CaFe₂SiP, slab model of the (100) surface, thickness ≈ 8 Å, Ba substituted for the outermost Ca | vdW-DF-cx | WF: 2.74 eV
Ti₄CrN₅ in R3̄m, no. 166, O_N (site 3 of 3), 20% O-doped | DFT-r2SCAN | DOS near E_F (about ±0.4 eV): 0.368 states/eV per atom | spin polarisation in the vicinity of the Fermi level: 0.56 % | cell spin magnetic moment: 2.963 Bohr magnetons | maximum atom-resolved spin moment: 2.499 Bohr magnetons
CsK2At3 in P-3m1 | PET-MAD-S 1.6+D3(BJ) (machine-learned potential) | volume per atom: 52.5 Å^3/atom
TlAsTe2 in R3m, (11-20) surface, 8.3 Å film | DFT-PBEsol | electron affinity: 3.96 eV
BaLaTe₂ in P6₃/mmc, no. 194, V_La⁰, 32 atoms/cell | r2SCAN-L | DOS near E_F (about ±0.4 eV): 0.462 states/eV per atom
2H-tantalum diselenide in P6₃/mmc, no. 194, Sn_Ta, 1 of 8 replaced | r2SCAN+D3(BJ) | a-axis length: 3.488 Å | cell length c: 12.98 Å | average distance from the impurity site to the 6 nearest atoms: 2.722 Å | relative variation of the volume per atom: 2.471 %
SrAu₄In in F4̄3m, no. 216, K_Sr, 25% K-doped | BEEF-vdW | 193 nm refractive index: 1.250 | imaginary refractive index (193 nm): 1.441
RhNi₃Se₈ in P3̄m1, no. 164 | r2SCAN+rVV10 | DOS near E_F (about ±0.4 eV): 0.369 states/eV per atom | polycrystalline shear modulus in the Voigt-Reuss-Hill approximation: 27.60 GPa | E_Hill: 71.65 GPa | C11: 168.0 GPa | C12: 61.25 GPa | C13: 28.31 GPa
Cr3CoTe4Br4 in P1 | r2SCAN+rVV10 | magnetization M: 0.75 μ_B/atom
Ti₃VAl₂N₂ in P3m1, no. 156, (112̄0) face, 7.3 Å thick layer | DFT-r2SCAN | WF: 3.40 eV
Hf2Nb2Zn in I4/mmm, (110) surface, 4.7 Å film | optPBE-vdW | E_surf: 1.90 J m-2
Cs₂KMoCl₆ in Fm3̄m, no. 225 | DFT (LDA) | volume per atom: 27.9 Å^3/atom
ZrTi₄Co in P4/mmm, no. 123 | EAM (force field) (remark: doubtful: it relaxed to a cell whose proportions differ from the given one's by over 8%) | lowest q = 0 optical phonon frequency ν_opt (minus sign if imaginary): 96.67 1/cm
Ge2Si10H3, sheet, with Br for the outermost H | DFT-r2SCAN | IP: 5.43 eV
YScO3 in Pmn21 | DFT-PBEsol | ΔE_f: -3.51 eV per atom
Ba2ZnAsSb in P21/m | DFT-r2SCAN | a-axis length: 7.892 Å | unit-cell parameter b: 4.635 Å | cell length c: 10.08 Å
orthorhombic nickel germanide in Pnma, no. 62, (010) face, 6.9 Å thick layer | DFT-r2SCAN | E_surf: 1.60 J m-2
SnSi₃O₈ in P3m1, no. 156 | DFT-HSE06 | effective mass of electrons: 0.74 m_0
Ti₂SnO₆ in P3̄1m, no. 162, (112̄0) face, 10.0 Å thick layer | SevenNet-0 (machine-learned potential) | E_surf: 0.89 J m-2
NbCo₃Al₂ in P4/mmm, no. 123, Ge_Al, 1 of 8 replaced | DFT-PBEsol | substitutional energy: 0.37 eV
TaCu₂Al in P4/mmm, no. 123, (110) face, 10.1 Å thick layer | DFT-HSE06 | WF: 4.41 eV
RbPtO6I in P312, (11-20) surface, 7.8 Å film | DFT-r2SCAN | calculated minimum direct energy gap: 1.126 eV
Sn₂SeSO₁₀ in C2, no. 5 | MACE-MPA-0 (machine-learned potential) | polycrystalline shear modulus in the Voigt-Reuss-Hill approximation: 29.21 GPa | E_Hill: 74.65 GPa | maximum zone-centre vibrational frequency of the computational cell: 1015 1/cm | mixing energy relative to SnSO₅ and SnSeO₅ in the C2/c structure: 5.224 meV per atom | ν_VRH: 0.278 | aggregate compressional wave velocity V_P: 4.789 km s⁻¹
2H-cadmium iodide, two-dimensional structure, 2 monolayers | r2SCAN+rVV10 | cleavage energy E_cl: 0.20 J m-2
AgInBi in Immm, no. 71, (001) face, 5.9 Å thick layer | DFT (LDA) | WF: 4.48 eV
Ni₃Bi₂Te₂ in C2/m, no. 12 | DFT-PBEsol | bulk modulus: 89 GPa
Mg₄RhCu in I422, no. 97 | PET-MAD-S 1.6 (machine-learned potential) (remark: without LO-TO splitting) | highest phonon wavenumber at q = 0 (without LO–TO splitting): 286 1/cm
Sr₂ZnIn₂ in C2/m, no. 12, Ga_Zn, 1 of 6 replaced | DFT-r2SCAN | substitutional energy: -0.47 eV
YCu3O4 in Pm-3n, neutral Y vacancy, 32-atom cell | rMS-RPBEl | DOS near E_F (about ±0.4 eV): 0.439 states/eV per atom
Nb₂MoTe₆ in C2/m, no. 12, two-dimensional structure, 1 monolayer | r2SCAN+D3(BJ) | average nearest-neighbor distance: 2.729 Å | thickness t measured between outermost atomic centres: 3.958 Å | a-axis length: 3.613 Å | unit-cell parameter b: 18.73 Å
andalusite (Al₂SiO₅), H_O (site 4 of 4), 1 of 20 replaced | RS-DDH | calculated energy separation between the highest filled and lowest empty states: 3.786 eV | cell spin magnetic moment: 1 Bohr magnetons | maximum atom-resolved spin moment: 0.157 Bohr magnetons
Al₄GaNP₄ in Imm2, no. 44 | PET-MAD-S 1.6 (machine-learned potential) | polycrystalline shear modulus in the Voigt-Reuss-Hill approximation: 56.32 GPa | E_Hill: 139.9 GPa | maximum zone-centre vibrational frequency of the computational cell: 673.0 1/cm | mixing energy relative to Ga₅NP₄ and Al₅NP₄ in the Imm2 structure: 22.96 meV per atom | ν_VRH: 0.242 | H_V (empirical estimate): 8.504 GPa